Calculated properties

At the GGA-PBE level, La2Ni4SiGe3 (Amm2) (remark: doubtful) shows a density of electronic states g(E) within roughly 0.4 eV on either side of the Fermi level of 0.750 states/eV per atom. At the LDA level, neutral V_Se (next to 3 Mo) in NbMoSe4 (P-6m2) (24-atom cell) shows a density of electronic states g(E) within roughly 0.4 eV on either side of the Fermi level of 0.530 states/eV per atom. At the optB88-vdW level, Ag_In in L12 Pt3In (1 in 8) shows a density of electronic states g(E) within roughly 0.4 eV on either side of the Fermi level of 0.722 states/eV per atom. At the GGA-PBE level, HfNbCN (P4/mmm) shows a density of electronic states g(E) within roughly 0.4 eV on either side of the Fermi level of 0.365 states/eV per atom. At the r²SCAN level, ordered Sr0.5Ca0.5Mg2 (P63mc) (remark: doubtful) shows a density of electronic states g(E) within roughly 0.4 eV on either side of the Fermi level of 0.682 states/eV per atom. At the GGA-PBE level, a 2D sheet of VSn2SSe5 shows a density of electronic states g(E) within roughly 0.4 eV on either side of the Fermi level of 0.382 states/eV per atom. According to r²SCAN, L11 NiCu (R-3m) (remark: doubtful) has a density of electronic states g(E) within roughly 0.4 eV on either side of the Fermi level of 0.862 states/eV per atom. At the r²SCAN+D3(BJ) level, a neutral Se vacancy (next to 3 Mo) in TiMoS2Se2 (P3m1) (24-atom cell) shows a density of electronic states g(E) within roughly 0.4 eV on either side of the Fermi level of 0.389 states/eV per atom. At the LDA level, GaAlNAs (P3m1) shows a density of electronic states g(E) within roughly 0.4 eV on either side of the Fermi level of 0.104 states/eV per atom. At the r²SCAN level, Nb_W (3-fold site) in W2Ti2C3Si (P-3m1) (8.33% Nb) shows a density of electronic states g(E) within roughly 0.4 eV on either side of the Fermi level of 0.395 states/eV per atom. At the GGA-PBE level, a neutral V vacancy in rutile VO2 (P42/mnm) (24-atom cell) shows a density of electronic states g(E) within roughly 0.4 eV on either side of the Fermi level of 0.300 states/eV per atom, a spin polarization around the Fermi energy of 65.19 %, a net spin magnetization integrated over the cell of 2.995 μB and a maximum site-projected spin moment of 0.842 μB. At the PW91 level, Ag3In (Cmmm) (under +0.5% of biaxial strain in the (110) plane) shows a density of electronic states g(E) within roughly 0.4 eV on either side of the Fermi level of 0.293 states/eV per atom.